Calculated properties

1. amorphous SiO2 with 4.1 OH per nm², RuO4 adsorbed on a full inhibitor layer of butylphosphonic acid (bound by BuPO3H2 + OH* → PC4H10O3* + H2O; 3.4 per nm²), less one molecule per cell,, 1.45 nm² cell, gas at 10 Pa: transition-state theory on r²SCAN+rVV10 (remark: not checked against measurements; one patch of a glass that a learned potential made; the slab has a lower form; with estimated vibrations) log10 θeq of the intact molecule at 250 °C, neglecting reactions -6.0